Computed values

Na2S2O7 (P-1)
functional: DFT-r2SCAN
r2SCAN high-frequency relative permittivity: 2.26

CsMgCl3 (P63/mmc)
functional: DFT-r2SCAN
r2SCAN high-frequency relative permittivity: 2.69

La3Bi5O8I4Cl4 (Cmm2)
functional: DFT-r2SCAN
r2SCAN high-frequency relative permittivity: 5.29

Na3Ba2Th3F18 (Im-3m)
functional: DFT-r2SCAN
r2SCAN high-frequency relative permittivity: 2.84